r2SCAN meta-GGA run on amorphous InGaZnO4, In atom (bonded to 6 O; 3.98 Å from the defect) at an O vacancy holding one H (charge -1; as H on metal; the missing O was bonded to 2 Ga and 1 Zn; nearest metals Ga at 1.9 Å, Zn at 2.1 Å, Ga at 2.7 Å, Ga at 3.1 Å and Zn at 3.4 Å) (remark: such values missed their lab check, which had only other elements; a learned potential made the glass; it may ionize in a larger cell; metals trap two of the electrons, and in HSE06 such forms are almost never as stable as charge +1) finished: ¹¹⁵In NMR quadrupolar coupling parameter C_Q = 155 MHz, quadrupolar asymmetry = 0.52
ωB97M-V/SMD//B3LYP-D4 run on cleavage of the Si–O bond by aqueous F⁻ in the Si(OH)F₂-OSiH₃ cluster model of SiO₂, no further explicit waters, etchant at 1 mol/L, associative path (remark: this method missed its lab check; with so few waters the separated reactants lie too high, so the etchant seems too reactive) finished: electronic energy ΔE of the prereaction complex referenced to the free reactants = -79.5 kJ mol⁻¹, electronic energy of the first saddle point (Si–F bond making with H transfer) relative to the separated-reactant asymptote = -66.8 kJ mol⁻¹, electronic energy of INT (adduct) relative to infinitely separated reactants = -131.3 kJ mol⁻¹, electronic energy ΔE_el of the second TS (H transfer with rupture of the Si–O bond) referenced to the infinitely separated reactants = -31.0 kJ mol⁻¹, electronic energy ΔE of the product complex referenced to the free reactants = -77.3 kJ mol⁻¹
r²SCAN on HSE06 geometries run on silicon (Si), substitutional C atom adjacent to a substitutional Pt atom, charge -1, spin 1/2, about Cs symmetry, nucleus: Si with 4 Si at 2.35 to 2.37 Å, 6.02 Å from the atom with the most spin, mean of 2 alike finished: ∫(ρ↑ − ρ↓) dV over the atom's Voronoi cell = 0.030 electrons
CCSD(T)//ωB97X-D3(BJ) run on gas-phase electron-impact dissociative ionization e + MoO₂Cl₂ → MoOCl₂⁺ + O + 2e (remark: not checked against measurements; some of this molecule's thresholds have a large triples correction) finished: E_th (thermochemical, 0 K) = 15.37 eV
rev-vdW-DF2//r²SCAN+rVV10 run on pristine C54-TiSi₂(001), tetrakis(dimethylamido)hafnium adsorbed on a full inhibitor layer of butanethiol (bound by BuSH → C4H9S* + H*; 5.1 per nm²), 1.57 nm² cell (remark: not checked against measurements; the slab has a lower form) finished: adsorption energy of the intact molecule, negative when bound = -0.47 eV
r2SCAN meta-GGA run on Sn on Zn's site near the interface of amorphous Al2O3 on amorphous InGaZn4O7, 2.3 Å into the amorphous InGaZn4O7 from interface 1 (remark: one site in one model; shallow levels aren't counted) finished: stable charge state q for any E_F in the a-InGaZn₄O₇ gap = 2 e
transition-state theory on r²SCAN+rVV10 run on a-Al₂O₃ with a surface OH coverage of 7.2 per nm², reaction OH* + BuCCH → C6H9* + H2O (BuCCH = 1-hexyne), 1.11 nm² cell, gas at 10 Pa (remark: this method missed its lab check on sticking probabilities; one patch of a glass that a learned potential made; the slab has a lower form) finished: log10(k_−1/s⁻¹) for the reverse step at 250 °C = 12.0, decadic logarithm of the reaction probability per incident molecule at 250 °C = -14.7
r²SCAN + dilute-defect thermodynamics run on tantalum disilicide (TaSi₂) in No. 180, Ta antisite on the Si site (remark: not checked against measurements) finished: effective defect formation energy E_f,eff from the local Arrhenius slope of concentration at 300 °C, stoichiometric compound = 3.39 eV, apparent activation energy of defect formation at 300 °C for a 0.2 at.% Si excess = 6.39 eV, apparent activation energy of defect formation at 300 °C for a 0.2 at.% Ta excess = 0.00 eV
r²SCAN+rVV10 run on H2O adsorbed on bare Ni(111), coverage 1.20 per nm², intact (remark: this method missed its lab check) finished: adsorption energy E_ads (negative = exothermic) = -0.59 eV
ωB97X-D3(BJ) run on gaseous ZnH(tBu)⁺, doublet, cation of: (tert-butyl)hydridozinc finished: zero-point energy correction = 3.397 eV
B2GP-PLYP-D3(BJ)//ωB97X-D3(BJ) run on fragmentation of an isolated Mo(C₂H₄)(CO)₅ molecule into Mo(C₂H₄)(CO)₄⁻ and CO upon electron attachment (remark: not checked against measurements) finished: E_th (thermochemical, 0 K) = -0.10 eV
vdW-DF2 run on hexafluoroacetylacetone (enol) adsorbed on Ir(111), with a quarter layer of O in fcc hollows (2×2), coverage 0.98 per nm², intact (remark: not checked against measurements; a bond of the surface opens) finished: adsorption energy E_ads (negative = exothermic) = -0.32 eV
ωB97X-D3(BJ) run on gaseous Zr(SiH3)4⁻, doublet, anion of: tetrakis(silyl)zirconium finished: Zr–Si interatomic distance (central atom to ligand) = 2.744 Å, smallest Si–Zr–Si bond angle = 108 deg, largest Si–Zr–Si bond angle = 112 deg
r²SCAN ΔSCF on HSE06 geometries run on SiO2 on diamond(111), O atom (bonded to 2 Si at 1.62 Å with an angle of 169°; 5.1 Å into the amorphous SiO2 from the interface) in a stack (remark: atoms' shifts narrowly missed their lab check; one small model of the interface) finished: O 1s binding energy shift relative to the average inside the amorphous SiO₂ = 0.14 eV
ωB97M-V/SMD//B3LYP-D4 with no outer waters run on the aqueous conversion of [In(C6H5O2)(H2O)5]²⁺ (octahedral, singlet, ligand bound by 1 phenolic O, protonated at phenolic O) to [In(C6H5O2)(H2O)6]²⁺ (pentagonal bipyramidal, singlet, ligand bound by 1 phenolic O, protonated at phenolic O), balanced by liquid water; ligand, in any protonation state: catecholate (remark: not checked against measurements) finished: standard Gibbs free energy change at 25 °C = 19.5 kJ mol⁻¹
HSE06 ΔSCF on r²SCAN geometries run on amorphous In-Ga-Zn oxide (In:Ga:Zn = 2:1:3), O atom (of a hydroxyl; neighbours Zn at 2.01 Å (which has 4 O), Ga at 2.19 Å (5 O), In at 2.21 Å (6 O); H at 0.980 Å; 0.98 Å from the defect) at interstitial H (charge +1; as a hydroxyl; nearest metals Zn at 2.3 Å, In at 2.3 Å, Zn at 2.4 Å, Ga at 2.7 Å and Zn at 3.0 Å) (remark: a learned potential made the glass; without the cell's charged background, about 0.2 eV higher per unit of positive charge) finished: ΔBE(O 1s) relative to the O mean in the defect-free film = 1.70 eV